- the gas-phase dissociative ionization e⁻ + NiH(dmamp) → NiH⁺ + dmamp + 2 e⁻, dmamp: 1-dimethylamino-2-methyl-2-propoxo: B2GP-PLYP-D3(BJ)//ωB97X-D3(BJ) (remark: not checked against measurements) thermochemical threshold energy at 0 K 12.37 eV
- zinc-blende GeSi, Ir$_{\mathrm{Ge}}$, ordered cell, charge-neutral, 1 unpaired e⁻, n$_d$ = 1e20 cm⁻³, at 300 K, within the RTA: HSE06 (partly with r2SCAN force constants) + T-matrix and Boltzmann transport (remark: the same calculation in r2SCAN missed its lab check; leaves out scattering by the defect's spin or reorientation; from a small supercell, whose images affect the defect strongly; the real, disordered material conducts heat much less well) phonon frequency (below which 50% of the heat is carried) 2.8 THz, phonon mean free path (below which 50% of the heat is carried) 72 nm
- (111) face of bare nickel, ordered monolayer of the phosphonic acid C12H27O3P (R-PO(OH)2 → RPO3H* + ½ H2, R = dodecyl), surface density 4.81 molecules per nm², 1 in each cell: rev-vdW-DF2 number of gauche bonds in the tails 0 per cell, mean number of bonds to the surface 2 per molecule, mean bond length from the molecule's O to the surface's Ni 1.97 Å
- monoclinic zirconium oxide (space group P2$_1$/c, No. 14), Ta$_{\mathrm{Zr}}$–Ge$_{\mathrm{Zr}}$ complex, charge 0, spin 1/2, about C1 symmetry, nucleus: Zr with 7 O at 2.05 to 2.28 Å, 3.65 Å from the atom with the most spin: DD-PBE0 on HSE06 geometries (remark: this charge is never the stable one) net spin on the atom (in its Voronoi cell) 0.012 electrons
- a-In–Ga–Zn–O with cation ratio In:Ga:Zn = 3:1:2, O atom (bonded to 2 In, 1 Ga and 1 Zn; 2.77 Å from the defect) at an O vacancy with one H 4.0 Å away (charge -1; as H on metal; the missing O was bonded to 2 In and 2 Zn; the metals nearest to the vacant site are In at 1.3 Å, In at 1.7 Å, In at 2.8 Å, Zn at 3.8 Å and Ga at 3.8 Å): r2SCAN meta-GGA (remark: not checked against measurements; a learned potential made the glass; metals trap two of the electrons, and in HSE06 such forms are almost never as stable as charge +1; without the cell's charged background, about 0.2 eV higher per unit of positive charge; with the core hole its sign may differ) initial-state O 1s binding-energy shift (relative to its element's mean in the defect-free film) -0.35 eV, initial-state O 1s binding-energy shift (relative to the same atom without the defect) -0.05 eV
- baddeleyite-type hafnium dioxide, V$_{\mathrm{O}}$–Nb$_{\mathrm{Hf}}$ complex, charge +2, spin 1/2, on the O site with 3 Hf at a mean 2.08 Å, about C1 symmetry, nucleus: Hf with 7 O at 2.04 to 2.27 Å, 3.42 Å from the atom with the most spin: DD-PBE0 on HSE06 geometries (remark: hardly checked against measurements for such a metal; the isotropic part lacks core polarization) isotropic ¹⁷⁷Hf hyperfine coupling a 11.5 MHz, axial ¹⁷⁷Hf hyperfine coupling b (A∥ = a + 2b) 0.45 MHz
- (0001) face of bare cobalt, ordered monolayer of the phosphonic acid C11H26NO3P (R-PO(OH)2 → RPO3H* + ½ H2, R = 11-aminoundecyl), surface density 4.76 molecules per nm², 1 in each cell: rev-vdW-DF2 (remark: this kind of calculation missed its lab check; such changes were mostly too negative) change in work function on coating -2.16 eV
- entrance-channel complex of the gas-phase W(CO)$_5$ + H$_2$S → WH(SH)(CO)$_5$ oxidative addition, 2S+1 = 1: ωB97M-V//ωB97X-D3(BJ) (remark: not checked against measurements) enthalpy at 298 K relative to the separated reactants -108.4 kJ/mol